1. Ru1 Sc2 Zn4 (P4/nmm), Cd-on-Zn substitution, site fraction 1/16: HSE03 DOS near EF (about ±0.4 eV) 0.202 states/eV per atom
2. Mo1 Nb1 Rh1 Ta1 (F-43m), Au-on-Rh substitution, site fraction 1/8: r2SCAN+D3(BJ) DOS near EF (about ±0.4 eV) 0.833 states/eV per atom
3. V3CoGaSe8 (R3m), P substituting for Se (next to 1 Ga and 3 V), 1 in 16: r2SCAN meta-GGA (remark: doubtful: the average over energy may be far from the value at the Fermi level itself, and can even change the other way) DOS near EF (about ±0.4 eV) 0.260 states/eV per atom, spin polarization near the Fermi level 64.36 %
4. P4 Sn3 (R-3m), neutral P on the Sn site (3-fold site), 28-atom simulation cell: HSE06 hybrid DFT DOS near EF (about ±0.4 eV) 0.198 states/eV per atom
5. Ag1 Ga1 V1 (P4/nmm), W-on-vanadium substitution, site fraction 1/8: HSE06 hybrid DFT DOS near EF (about ±0.4 eV) 0.326 states/eV per atom
6. Ag1 Pd8 Zn2 (C2/m), neutral Ag on the Pd site (site 1 of 4), 33-atom simulation cell: GGA-PBEsol DOS near EF (about ±0.4 eV) 0.754 states/eV per atom
7. ordered Ba0.75Sr0.25Au (Im-3m), neutral Au vacancy, 32-atom simulation cell: r2SCAN meta-GGA DOS near EF (about ±0.4 eV) 0.718 states/eV per atom
8. Ag1 Al4 Au3 Sr2 (C222), Zn-on-Al substitution (site 3 of 3), site fraction 1/12: r2SCAN meta-GGA DOS near EF (about ±0.4 eV) 0.455 states/eV per atom
9. Ba5 Ga2 In1 (I4/mcm), neutral Ga on the In site, 32-atom simulation cell: r2SCAN meta-GGA DOS near EF (about ±0.4 eV) 1.020 states/eV per atom
10. La2 O2 Pb1 Sn1 (P4mm): HISS (remark: doubtful) DOS near EF (about ±0.4 eV) 0.183 states/eV per atom
11. Ba2 In3 Mg1 Pd4 (C222), Rb-on-Ba substitution, site fraction 1/6: HSE06 hybrid DFT DOS near EF (about ±0.4 eV) 0.430 states/eV per atom
12. As3 Cu1 Ni4 Y2 (P-4m2), neutral Ni vacancy (site 1 of 3), 30-atom simulation cell: r2SCAN+rVV10 DOS near EF (about ±0.4 eV) 0.515 states/eV per atom
13. Hf1 Sc1 Zr6 (P-6m2), neutral Zr vacancy (site 2 of 2), 24-atom simulation cell: HSE06 hybrid DFT DOS near EF (about ±0.4 eV) 0.728 states/eV per atom
14. Mo5 Nb1 Ta1 Ti1 (Fmm2): r2SCAN meta-GGA DOS near EF (about ±0.4 eV) 0.732 states/eV per atom, mixing enthalpy with respect to I4/mmm TaNb2Mo5 and I4/mmm TaTi2Mo5 -10.51 meV atom⁻¹
15. FeCoAs4 (P2/m), neutral As vacancy (next to 1 As, 2 Co and 1 Fe), 24-atom cell: TM (remark: doubtful: the average over energy may be far from the value at the Fermi level itself, and can even change the other way) DOS near EF (about ±0.4 eV) 0.370 states/eV per atom
16. As1 Mn1 O1 Zn1 (P4/nmm): r2SCAN meta-GGA (remark: doubtful) DOS near EF (about ±0.4 eV) 0.326 states/eV per atom